{"compound": "C6H6NO6PZn", "space_group": "P21/m", "method": "r2SCAN+rVV10 shifted to the HSE06 gap", "refractive index at long wavelengths": 1.70, "electronic permittivity": 2.90, "refractive index at 589 nm": 1.73, "birefringence at long wavelengths": 0.277, "birefringence at 589 nm": 0.309, "Abbe number": 31}
{"compound": "Ba3 Ca1 O6 Pd1", "space_group": "R-3c", "method": "r2SCAN shifted to the HSE06 gap", "refractive index at long wavelengths": 2.15, "electronic permittivity": 4.62, "refractive index at 589 nm": 2.24, "birefringence at long wavelengths": 0.060, "birefringence at 589 nm": 0.073, "Abbe number": 17}
{"compound": "RbKAgCl3", "space_group": "P21/m", "method": "r2SCAN+rVV10 shifted to the HSE06 gap", "refractive index at long wavelengths": 1.63, "electronic permittivity": 2.65, "refractive index at 589 nm": 1.65, "birefringence at long wavelengths": 0.017, "birefringence at 589 nm": 0.020, "Abbe number": 37}
{"compound": "Pb1 Ra3 Se4", "space_group": "Cmmm", "method": "r2SCAN shifted to the HSE06 gap + spin-orbit coupling", "refractive index at long wavelengths": 2.50, "electronic permittivity": 6.26, "refractive index at 589 nm": 2.82, "birefringence at long wavelengths": 0.047, "birefringence at 589 nm": 0.114, "onset of direct absorption at 1 per μm [eV]": 2.41}
{"compound": "CuPdF4", "space_group": "P21/c", "method": "r2SCAN shifted to the HSE06 gap", "refractive index at long wavelengths": 1.85, "electronic permittivity": 3.43, "refractive index at 589 nm": 1.97, "birefringence at long wavelengths": 0.205, "birefringence at 589 nm": 0.220, "Abbe number": 6.1}
{"compound": "RbAuSeS2", "space_group": "C2/c", "method": "r2SCAN+rVV10 shifted to the HSE06 gap", "refractive index at long wavelengths": 2.41, "electronic permittivity": 5.82, "refractive index at 589 nm": 2.64, "birefringence at long wavelengths": 0.408, "birefringence at 589 nm": 0.575, "onset of direct absorption at 1 per μm [eV]": 2.61}
{"compound": "C7H8CuN4S2", "space_group": "P-1", "method": "r2SCAN+rVV10 shifted to the HSE06 gap", "refractive index at long wavelengths": 2.07, "electronic permittivity": 4.29, "refractive index at 589 nm": 2.27, "birefringence at long wavelengths": 0.661, "birefringence at 589 nm": 0.835, "onset of direct absorption at 1 per μm [eV]": 2.29}
{"compound": "C8H9N3", "space_group": "P21/c", "method": "r2SCAN+rVV10 shifted to the HSE06 gap", "refractive index at long wavelengths": 1.82, "electronic permittivity": 3.32, "refractive index at 589 nm": 1.89, "birefringence at long wavelengths": 0.208, "birefringence at 589 nm": 0.226, "Abbe number": 16}
{"compound": "Ag1 K1 Se1", "space_group": "P4/nmm", "method": "r2SCAN+rVV10 shifted to the HSE06 gap", "refractive index at long wavelengths": 2.37, "electronic permittivity": 5.63, "refractive index at 589 nm": 2.55, "birefringence at long wavelengths": 0.016, "birefringence at 589 nm": 0.204, "onset of direct absorption at 1 per μm [eV]": 1.46}
{"compound": "FrFe(SeO4)2", "space_group": "R-3", "method": "r2SCAN+U shifted to the HSE06 gap", "refractive index at long wavelengths": 1.75, "electronic permittivity": 3.07, "refractive index at 589 nm": 1.79, "birefringence at long wavelengths": 0.011, "birefringence at 589 nm": 0.013, "Abbe number": 27}
{"compound": "Cl2 F4 K2 Mo1", "space_group": "C2/m", "method": "r2SCAN+U shifted to the HSE06 gap", "refractive index at long wavelengths": 1.53, "electronic permittivity": 2.33, "refractive index at 589 nm": 1.55, "birefringence at long wavelengths": 0.105, "birefringence at 589 nm": 0.119, "onset of direct absorption at 1 per μm [eV]": 4.85}
{"compound": "Dy1 Gd1 H2 I4", "space_group": "P-6m2", "method": "r2SCAN+rVV10 shifted to the HSE06 gap", "refractive index at long wavelengths": 2.24, "electronic permittivity": 5.00, "refractive index at 589 nm": 2.31, "birefringence at long wavelengths": 0.018, "birefringence at 589 nm": 0.026, "Abbe number": 22}